Computed values

According to PET-MAD-S 1.6 (machine-learned potential), trigonal Al2BGaSb4 (P3m1, #156) has a bulk modulus of 57 GPa.
At the HSE06 level, cubic BaLaO6Sn2 (Fm-3m, #225) shows a bulk modulus of 130 GPa.
At the PET-OMAD-S (machine-learned potential) level, tetragonal Cu4KS3 (P4/mmm, #123) shows a bulk modulus of 50 GPa.
At the PBEsol level, monoclinic BrClF4K6 (C2/m, #12) shows a bulk modulus of 22 GPa.
According to PET-OMat-S (machine-learned potential), tetragonal AuGa5Te8 (P-42m, #111) has a bulk modulus of 28 GPa.
At the PET-OMat-S (machine-learned potential) level, Ti4CuZn (P4/mmm) shows a bulk modulus of 108 GPa.
At the MACE-MPA-0 (machine-learned potential) level, tetragonal AgCo2Sc (P4/mmm, #123) shows a bulk modulus of 129 GPa.
At the PBEsol level, Ag2CdSiSe2S2 (Pc) shows a bulk modulus of 61 GPa.
At the MACE-MPA-0+D3(BJ) (machine-learned potential) level, trigonal CuH6IrK2 (P-3m1, #164) shows a bulk modulus of 32 GPa.
According to HSE06, tetragonal AsGeRu2Sr (I4mm, #107) has a bulk modulus of 88 GPa.
According to PBEsol, AuCuGa2Se4 (I-4) has a bulk modulus of 69 GPa.
At the r2SCAN level, cubic Ba2HfO6Pt (Fm-3m, #225) shows a bulk modulus of 180 GPa.
At the PET-MAD-S 1.6 (machine-learned potential) level, orthorhombic C4HfNbTi2 (Cmmm, #65) shows a bulk modulus of 249 GPa.
At the PET-OMAD-S (machine-learned potential) level, tetragonal ordered Ga0.5Al0.5P0.5Sb0.5 (P-4m2, #115) shows a bulk modulus of 63 GPa.
According to HSE06, tetragonal Ag2Au3Zn (P4/mmm, #123) has a bulk modulus of 118 GPa.
According to PBEsol, tetragonal HNaRb2Te (P4/mmm, #123) has a bulk modulus of 17 GPa.